Simulation summary

When a substitutional Ge impurity at the Ga site (GeGa) (site 1 of 2) in Ga2In5As7 (R3m, no. 160) (25% Ge) is calculated with BEEF-vdW (remark: doubtful), the cell spin magnetic moment is 0.120 μ_B and the maximum local spin moment is 0.027 μ_B.
We ran DFT-LDA on a neutral Mg-on-In antisite (MgIn) in In3PdRh2Mg3 (P-62m, no. 189) (27-atom cell) and found that its electronic DOS in a window of about ±0.4 eV centered on the Fermi energy is 0.445 states/eV per atom.
We ran optB88-vdW on TiPt2S2Se4 (P-3m1) and found that its electronic DOS in a window of about ±0.4 eV centered on the Fermi energy is 0.361 states/eV per atom.
When a (100)-cut slab of Sn2ZnPdSr (about 9 Å thick (on the ordered crystal's own axes), with Pt for the outermost Pd) is calculated with HSE12s+SOC, the calculated band gap is 0.00 eV.
We ran MS-B86bl on a substitutional Ag impurity at the Rh site (AgRh) in In9Rh2Ba (P6/mmm, no. 191) (1 in 4) (remark: doubtful: it includes the strain energy of another functional's geometry) and found that its ΔE_sub is 1.93 eV.
When a substitutional N impurity at the C site (NC) (next to 3 Hf and 3 Ta) in TaHf5C2 (P3m1, no. 156) (25% N) is calculated with rMS-RPBEl, the electronic DOS in a window of about ±0.4 eV centered on the Fermi energy is 0.764 states/eV per atom.
When a neutral Ga vacancy (site 2 of 3) in In4Ga3P7 (Cm) (42-atom cell, from the pure elements) is calculated with GGA-PBEsol, the formation energy E_f is 4.17 eV.
When L12 Pd3Ti(311) (4.7 Å film) is calculated with r2SCAN meta-GGA, the surface energy per unit area is 1.90 J/m².